compound & symmetry & case & functional & work function [eV] \\
\hline
PdAl2 & Fm-3m & (111) surface, 17.2 Å film & DFT-PBE & 4.07 \\
Si$_{3}$CSn$_{2}$ (1 0 0) surface & No. 44 & slab thickness = 11.2 Å & DFT-PBEsol & 4.64 \\
In4AlN5 & C2/m & (110) surface, 9.1 Å film & DFT-PBEsol & 4.73 \\
CsCl-type BeCo (1 1 0) surface & - & slab thickness = 5.5 Å & DFT-PBE & 5.00 \\